compound  case  theory  remark  ¹⁷O C_Q [MHz]  quadrupole asymmetry parameter η
amorphous InGaZnO_x (In/Ga/Zn molar ratio 3/1/2)  O atom (neighbours Zn at 1.89 Å (which has 4 O), In at 2.05 Å (4 O), In at 2.08 Å (5 O); 3.48 Å from the defect) at interstitial H (charge -1; as H on metal; nearest metals Zn at 1.7 Å, In at 2.0 Å, Ga at 2.9 Å, Zn at 2.9 Å and Zn at 3.2 Å)  r²SCAN  such values missed their lab check; a learned potential made the glass; usually not the lowest form at this charge  6.33  0.15